Simulation summary

## the gas-phase ligand exchange TaH3F2 + SiH4 → TaH4F + SiH3F
CCSD(T)//ωB97X-D3(BJ) results
remark: not checked against measurements; the saddle lies below the separated products; its basis overbinds saddles with such heavy atoms, so the barrier is probably too low
activation enthalpy ΔH‡ at 298 K for the singlet pathway from isolated reactants: 95.9 kJ/mol

## gas-phase reaction MoCp2 + Si(OH)2(OSiH3)2 → MoH(OSi(OH)(OSiH3)2)Cp2, second reactant: a molecular model of a geminal silanol; surface modeled: silica
PW6B95-D3(BJ)//ωB97X-D3(BJ) results
remark: not checked against measurements
enthalpic barrier at 298 K from infinitely separated reactants along the triplet reaction path: 65.1 kJ/mol

## gas-phase ligand-exchange reaction Co(CH2CHCH2)(CO)3 + AlH(CH3)2 → CoH(CO)3 + Al(CH2CHCH2)(CH3)2
r2SCAN-D4//ωB97X-D3(BJ) (ωB97X-V for some structures) results
remark: not checked against measurements; the saddle lies below the separated products
activation enthalpy ΔH‡ at 298 K for the singlet pathway from isolated reactants: 70.3 kJ/mol

## homogeneous gas-phase protolytic reaction between SiH2Cl2 and PH3 producing PH2SiH2Cl and HCl
CCSD(T)//ωB97X-D3(BJ) results
remark: the same calculation in ωB97M-V missed its lab check on activation energies
activation enthalpy ΔH‡ at 298 K for the singlet pathway from isolated reactants: 158.6 kJ/mol

## gas-phase protolysis Ru(dmpd)2 + CH3OH → Ru(CH3O)(dmpd) + Hdmpd, Hdmpd: 2,4-dimethyl-1,3-pentadiene, dmpd: 2,4-dimethylpentadienyl
r2SCAN-D4//ωB97X-D3(BJ) results
remark: the same calculation in ωB97M-V missed its lab check on activation energies; the saddle lies below the separated products
activation enthalpy ΔH‡ at 298 K for the singlet pathway from isolated reactants: 34.1 kJ/mol

## gas-phase oxidative addition Rh(C2H4)Cp + HF → RhH(C2H4)CpF
ωB97M-V//ωB97X-D3(BJ) results
remark: this method missed its lab check on activation energies
activation enthalpy ΔH‡ at 298 K for the singlet pathway from isolated reactants: 21.4 kJ/mol

## Sn(CH2)(CH3)3 + CHF3 abstraction channel of the gas-phase Sn(CH3)4 + CF3 reaction
PW6B95-D3(BJ)//ωB97X-D3(BJ) results
remark: the same calculation in ωB97M-V missed its lab check on activation energies
activation enthalpy at 298 K relative to the separated reactants on the doublet surface: 31.1 kJ/mol

## homogeneous gas-phase protolytic reaction between B(CH3)2(NH2) and NH3 producing B(CH3)(NH2)2 and CH4
r2SCAN-D4//ωB97X-D3(BJ) results
remark: the same calculation in ωB97M-V missed its lab check on activation energies
activation enthalpy ΔH‡ at 298 K for the singlet pathway from isolated reactants: 152.3 kJ/mol

## gas-phase ligand-exchange reaction Ni(CH2CHCH2)2 + SiCl(CH3)3 → Ni(CH2CHCH2)Cl + Si(CH2CHCH2)(CH3)3
ωB97M-V//ωB97X-D3(BJ) results
remark: not checked against measurements
activation enthalpy ΔH‡ at 298 K for the singlet pathway from isolated reactants: 113.2 kJ/mol

## the gas-phase addition Ta((CH3)3CN)(N(CH3)2)3 + Si2H6 → Ta(SiH3NC(CH3)3)(N(CH3)2)3(SiH3)
PBE0-D3(BJ)//ωB97X-D3(BJ) results
remark: not checked against measurements; a lower saddle may exist
activation enthalpy ΔH‡ at 298 K for the singlet pathway from isolated reactants: 110.8 kJ/mol

## protolytic cleavage of a ligand from Ti(CH3)Cl3 by (CH3)2NNH2 yielding Ti(CH3N(CH3)NH)(CH3)Cl2 and HCl in the gas phase
PBE0-D3(BJ)//ωB97X-D3(BJ) results
remark: the same calculation in ωB97M-V missed its lab check on activation energies; the saddle lies below the separated products
activation enthalpy ΔH‡ at 298 K for the singlet pathway from isolated reactants: 8.5 kJ/mol

## gas-phase ligand-exchange reaction WH(CH3)5 + AlH3 → WH2(CH3)4 + AlH2(CH3)
CCSD(T)//ωB97X-D3(BJ) results
remark: not checked against measurements; the saddle lies below the separated products; its basis overbinds saddles with such heavy atoms, so the barrier is probably too low
activation enthalpy ΔH‡ at 298 K for the singlet pathway from isolated reactants: -126.9 kJ/mol

## homogeneous gas-phase protolytic reaction between Ta(CH3)(OH)2Cl2 and H2O producing Ta(OH)3Cl2 and CH4
CCSD(T)//ωB97X-D3(BJ) results
remark: the same calculation in ωB97M-V missed its lab check on activation energies; its basis overbinds saddles with such heavy atoms, so the barrier is probably too low
activation enthalpy ΔH‡ at 298 K for the singlet pathway from isolated reactants: 16.0 kJ/mol